DFT results

hexagonal La2O3 (space group P-3m1), N on O's site next to interstitial H, charge -1, spin 1/2, on the O site with 6 La at a mean 2.73 Å, about C3v symmetry, nucleus: La with 7 O at 2.33 to 2.75 Å, 5.87 Å from the atom with the most spin, mean of 3 alike by HSE06 (remark: this charge is never the stable one) -> Voronoi atomic spin population ρ 0.004 electrons, integrated d spin density inside the atomic PAW sphere 0.002 electrons, atomic f spin population ρ_f (PAW sphere) 0.001 electrons
monoclinic HfO2 (space group P21/c), Sn on Hf's site next to Sr on Hf's site, charge -1, spin 1/2, about C1 symmetry, nucleus: Hf with 7 O at 1.98 to 2.33 Å, 2.19 Å from the atom with the most spin by DD-PBE0 on HSE06 geometries (remark: this charge is never the stable one) -> Voronoi atomic spin population ρ -0.014 electrons